Rh5Sn (C2/m)
functional: r²SCAN
volume per atom: 14.7 Å^3/atom

CdHg$_2$ZnS$_4$ (P3m1, trigonal)
functional: MACE-MPA-0 (machine-learned potential)
volume per atom: 25.1 Å^3/atom